## Al7GaC2O8 (Cm)
DFT (LDA) results
remark: doubtful: it includes the strain energy of another functional's geometry
excess enthalpy over a mechanical mixture of Cmc21 Al4CO4 and Cmc21 Ga4CO4: 1.800 meV per atom